As3Se2 (R-3m) was studied in r2SCAN+rVV10, where its plasma frequency equals 3.86 eV, its root-mean-square Fermi velocity equals 5.67 ×10⁵ m/s, its product of resistivity and mean free path equals 20.1 ×10⁻¹⁶ Ω m², its ħω_p,min equals 3.22 eV, its max. plasma freq. equals 4.14 eV and its product of bulk resistivity and mean free path (ρ0λ) along the optimal axis equals 17.4 ×10⁻¹⁶ Ω m².
CoAu5Zn6 (C2/m) was studied in r2SCAN, where its plasma frequency equals 5.53 eV, its root-mean-square Fermi velocity equals 8.97 ×10⁵ m/s, its product of resistivity and mean free path equals 15.3 ×10⁻¹⁶ Ω m², its ħω_p,min equals 4.72 eV, its max. plasma freq. equals 6.05 eV and its product of bulk resistivity and mean free path (ρ0λ) along the optimal axis equals 13.0 ×10⁻¹⁶ Ω m².
Y3Ir4P4 (Immm) was studied in r2SCAN, where its plasma frequency equals 2.59 eV, its root-mean-square Fermi velocity equals 4.00 ×10⁵ m/s, its product of resistivity and mean free path equals 32.3 ×10⁻¹⁶ Ω m², its ħω_p,min equals 1.73 eV, its max. plasma freq. equals 3.13 eV and its product of bulk resistivity and mean free path (ρ0λ) along the optimal axis equals 23.2 ×10⁻¹⁶ Ω m².
La3Ag2Ga3 (Cmcm) was studied in r2SCAN, where its plasma frequency equals 2.52 eV, its root-mean-square Fermi velocity equals 2.96 ×10⁵ m/s, its product of resistivity and mean free path equals 25.2 ×10⁻¹⁶ Ω m², its ħω_p,min equals 2.05 eV, its max. plasma freq. equals 3.07 eV and its product of bulk resistivity and mean free path (ρ0λ) along the optimal axis equals 19.2 ×10⁻¹⁶ Ω m².
SrAgZnGa2 (I-4m2) was studied in r2SCAN, where its plasma frequency equals 5.66 eV, its root-mean-square Fermi velocity equals 7.57 ×10⁵ m/s, its product of resistivity and mean free path equals 12.6 ×10⁻¹⁶ Ω m², its ħω_p,min equals 5.34 eV, its max. plasma freq. equals 6.26 eV and its product of bulk resistivity and mean free path (ρ0λ) along the optimal axis equals 11.9 ×10⁻¹⁶ Ω m².
Within r2SCAN, Sc6RuSb2 (P-62m) is found to have a plasma frequency of 1.71 eV, a root-mean-square Fermi velocity of 1.77 ×10⁵ m/s, a product of resistivity and mean free path of 33.7 ×10⁻¹⁶ Ω m², a ħω_p,min of 1.60 eV, a max. plasma freq. of 1.90 eV and a product of bulk resistivity and mean free path (ρ0λ) along the optimal axis of 26.6 ×10⁻¹⁶ Ω m².
Within r2SCAN, Ca3Cu8Ag (R3m) is found to have a plasma frequency of 4.08 eV, a root-mean-square Fermi velocity of 4.47 ×10⁵ m/s, a product of resistivity and mean free path of 15.2 ×10⁻¹⁶ Ω m², a ħω_p,min of 3.89 eV, a max. plasma freq. of 4.44 eV and a product of bulk resistivity and mean free path (ρ0λ) along the optimal axis of 13.8 ×10⁻¹⁶ Ω m².
Pd4PtAu7 (P-3m1) was studied in r2SCAN, where its plasma frequency equals 6.08 eV, its root-mean-square Fermi velocity equals 6.88 ×10⁵ m/s, its product of resistivity and mean free path equals 10.2 ×10⁻¹⁶ Ω m², its ħω_p,min equals 5.77 eV, its max. plasma freq. equals 6.23 eV and its product of bulk resistivity and mean free path (ρ0λ) along the optimal axis equals 8.81 ×10⁻¹⁶ Ω m².
Within r2SCAN, HfNiCuIn (F-43m) is found to have a plasma frequency of 3.92 eV, a root-mean-square Fermi velocity of 4.98 ×10⁵ m/s and a product of resistivity and mean free path of 16.3 ×10⁻¹⁶ Ω m².
Within r2SCAN+rVV10, La2NiTe (R-3m) is found to have a plasma frequency of 2.13 eV, a root-mean-square Fermi velocity of 3.82 ×10⁵ m/s, a product of resistivity and mean free path of 43.5 ×10⁻¹⁶ Ω m², a ħω_p,min of 1.49 eV, a max. plasma freq. of 2.39 eV and a product of bulk resistivity and mean free path (ρ0λ) along the optimal axis of 35.2 ×10⁻¹⁶ Ω m².
Zr6FeSe2 (P-62m) was studied in r2SCAN, where its plasma frequency equals 2.77 eV, its root-mean-square Fermi velocity equals 3.35 ×10⁵ m/s, its product of resistivity and mean free path equals 22.7 ×10⁻¹⁶ Ω m², its ħω_p,min equals 1.55 eV, its max. plasma freq. equals 4.26 eV and its product of bulk resistivity and mean free path (ρ0λ) along the optimal axis equals 10.0 ×10⁻¹⁶ Ω m².
Sc2VB6 (P6/mmm) was studied in r2SCAN, where its plasma frequency equals 3.76 eV, its root-mean-square Fermi velocity equals 5.50 ×10⁵ m/s, its product of resistivity and mean free path equals 19.9 ×10⁻¹⁶ Ω m², its ħω_p,min equals 3.44 eV, its max. plasma freq. equals 3.91 eV and its product of bulk resistivity and mean free path (ρ0λ) along the optimal axis equals 18.0 ×10⁻¹⁶ Ω m².